Computed values

We ran r²SCAN+rVV10 on 2H-MoS2 and found that its energy of formation is -1.0 eV per atom. Experiment gives MoS2 (P63/mmc) a formation enthalpy of -276.1 kJ/mol (single crystal, 298 K).
We ran HSEsol on As1 Ge8 Sb15 Zn8 (C2) and found that its energy of formation is -0.1 eV per atom.
When Ag2 Ge1 Hg1 Se4 (Pmn2_1) is calculated with r²SCAN+rVV10, the energy of formation is -0.2 eV per atom.
We ran r2SCAN on Gd2HgS4 (Fd-3m) and found that its energy of formation is -1.7 eV per atom.
We ran r2SCAN on Ca1 Cr1 Fe1 La1 O6 (Pc) and found that its energy of formation is -2.7 eV per atom.
We ran r2SCAN on Cu1 Mg1 Zr2 (P4mm) and found that its energy of formation is -0.1 eV per atom.
When Bi2 Se6 Sr3 (Cmcm) is calculated with r2SCAN, the energy of formation is -1.4 eV per atom.
When Cl6 Na2 Zr1 (R-3) is calculated with HSE06+D3, the energy of formation is -2.1 eV per atom. In the lab, Cl6 Na2 Zr1 (P-3m1) shows a formation enthalpy of -1835 kJ/mol (298 K).
We ran r2SCAN on Hf6 In2 N1 (P-3m1) and found that its energy of formation is -0.6 eV per atom.
When Li5 Nb1 O5 (C2/c) is calculated with r2SCAN, the energy of formation is -2.4 eV per atom.
When O5 Se1 Zn2 (C2/c) is calculated with r2SCAN, the energy of formation is -1.1 eV per atom.
We ran r2SCAN on Pb1 Sc1 Ti2 (Cmcm) and found that its energy of formation is -0.3 eV per atom.
When C3 Ti2 V2 (R-3m) is calculated with r²SCAN+rVV10, the energy of formation is -0.8 eV per atom.
We ran r2SCAN on Cu1 Hf2 Si4 (Cmcm) and found that its energy of formation is -0.5 eV per atom.
When CaNiGa4 (Cmcm) is calculated with LDA, the energy of formation is -0.5 eV per atom.
We ran r2SCAN on Eu3 H1 (P6_3/mcm) and found that its energy of formation is -0.3 eV per atom.